YSc6N7 (Immm) / AK13 / calculated width of the largest electronic gap close to E_F: 0.710 eV / calculated E_LUMO − E_HOMO: 0.710 eV
Sr2CoNbO6 (Fm-3m), Zn_Co, 1 in 4 / DFT (r2SCAN) / calculated E_LUMO − E_HOMO: 0.000 eV